| compound | space group | functional | volume [A^3/atom] |
|---|---|---|---|
| Ag2I3O11V | Pbca | PBE+U | 15.4 |